Simulation summary

V2TaAsS6 (Cm) / r2SCAN (remark: doubtful: it includes the strain energy of another functional's geometry) / heat of formation -0.82 eV/atom
TiVN2 (#25) / r2SCAN / heat of formation -1.45 eV/atom
Sr2ZrHfO6 (Pmm2) / PBE / heat of formation -3.30 eV/atom
B2NSb (#187) / LDA / heat of formation 1.53 eV/atom
NiZnGeO4 (#62) / PBE+U / heat of formation -1.76 eV/atom
Sr2NbPbO6 (#123) / PBE / heat of formation -2.32 eV/atom
SbGaSe2Te (R3m) / PBE+D3(BJ) / heat of formation -0.26 eV/atom
Mo3Ir (#25) / r2SCAN (remark: doubtful: it includes the strain energy of another functional's geometry) / heat of formation 0.09 eV/atom
HfNb2O6 (#139) / MACE-MPA-0 (machine-learned potential) / heat of formation -2.84 eV/atom
SrAsFeCrO6 (#146) / PBE / heat of formation -1.79 eV/atom
fluorite TiO2 (Fm-3m) / rSCAN / heat of formation -3.12 eV/atom [lab value: TiO2 (phase not stated): formation enthalpy -944.7 kJ/mol (298 K)]
BaSrHgAs2 (#156) / PBEsol / heat of formation -0.80 eV/atom